[r2SCAN+rVV10] free-standing TiO2 in the rutile structure (P42/mnm, (100) slab, thickness = 6 cation layers), 2×2 cell, with 3 HCl taken up on each face per 54 Å² cell (remark: not checked against measurements; these methods wrongly put other TiO2 phases below rutile): ΔE vs. bulk rutile (P42/mnm) + free HCl at 0 K = 74.1 meV per cation